DFT results

DFT (r2SCAN) gives Te_Cl (site 2 of 2) in ordered AgCl₀.₇₅Br₀.₂₅ (I4̄2m) (site fraction 1/12) a unit-cell edge length a of 5.943 Å, a lattice constant c of 12.56 Å, a ⟨d⟩ from the doped site to its 4 NNs of 2.657 Å and a relative change in mean atomic volume of 0.179 %. DFT (r2SCAN) gives Si_N in InGaNAs (Pmc2₁) (site fraction 1/8) a unit-cell edge length a of 3.857 Å, a cell length b of 6.586 Å, a lattice constant c of 6.116 Å, a ⟨d⟩ from the doped site to its 4 NNs of 2.452 Å and a relative change in mean atomic volume of 3.999 %.